Computed values

crystal, space group, method, spin-resolved λtr for the minority channel
MnCo8, No. 139, DFT-PBEsol, 0.93
Mn3AuN, No. 221, DFT-PBEsol, 0.30